Crystal; Symmetry; observed; Theory; Remark; Result
Sn2S3; R-3m; Sn2S3 (orthorhombic, Pnma): formation enthalpy = -263.6 kJ/mol (298 K); r2SCAN+rVV10; -; formation energy -0.52 eV/atom
PbSi3CGe3; R3m, #160; -; MACE-MPA-0 (machine-learned potential); without LO-TO splitting; highest zone-center phonon 551 cm-1